DFT results

Q: What does HISS give for AlGa2LuNi4 (R-3m, No. 166)?
A: The volume is 13.7 Å³ per atom.

Q: What does PBEsol give for Cs2AgBiBr6 (Fm-3m) (at 1.5 GPa)?
A: The volume is 33.3 Å³ per atom.